DFT results

formula, space group, system, theory, remark, result
monoclinic Co4MoTa, No. 12, "neutral Co(Mo), vs. pure elements, 36 atoms/cell", DFT-r2SCAN, -, energy of formation 0.39 eV
monoclinic Ca2LiO6Ru, No. 14, "neutral V(Ca), cell size N_atoms = 40", DFT (LDA), -, DOS near EF (about ±0.4 eV) 0.457 states/eV per atom; net spin magnetization integrated over the cell 0.004 μB; largest on-site spin moment 0.002 μB
NbPt8, I4/mmm, -, HISS, -, DOS near EF (about ±0.4 eV) 0.624 states/eV per atom
Nb2Si3C5, P3m1, "Ge substituting for C (site 3 of 5), 1 in 20", DFT (LDA), doubtful: it includes the strain energy of another functional's geometry, substitution energy E_sub 2.48 eV
Ti5Si3, P63/mcm, "Ir substituting for Si, 1 in 12", DFT-r2SCAN, -, DOS near EF (about ±0.4 eV) 0.725 states/eV per atom
tetragonal Hf2IrMn, No. 123, "(110) surface, 6.7-Å-thick slab", DFT-PBEsol, -, DOS near EF (about ±0.2 eV) 0.924 states/eV per atom; DOS spin polarization near EF -39.30 %; largest on-site spin moment 2.429 μB
Sc3Zn4Sn2, P-62m, -, DFT-HSE06, -, computed band-gap energy 0.00 eV
tetragonal FePd3Ti4, No. 123, "(110) surface, 8.0-Å-thick slab", DFT-r2SCAN, -, DOS near EF (about ±0.2 eV) 1.008 states/eV per atom